Computed values

DFT-PBEsol run on MgGeO₃ ilmenite, carbon dopant on a germanium site, sublattice concentration 1/8 finished: ΔE_sub = 3.39 eV
BEEF-vdW run on MgCdSSe (space group Cm, no. 8), beryllium dopant on a magnesium site (next to 1 S and 3 Se), sublattice concentration 1/8 (remark: doubtful: it includes the strain energy of another functional's geometry) finished: ΔE_sub = 1.31 eV
r²SCAN+rVV10 run on tau-MnAl (space group P4/mmm), Zr substituting for Al, 1 in 16 (remark: doubtful: it includes the strain energy of another functional's geometry) finished: ΔE_sub = 0.93 eV
hybrid DFT (HSE06) run on 2H-SiC (space group P63mc), Se substituting for Si, 1 in 18 (remark: doubtful: it includes the strain energy of another functional's geometry) finished: ΔE_sub = 6.87 eV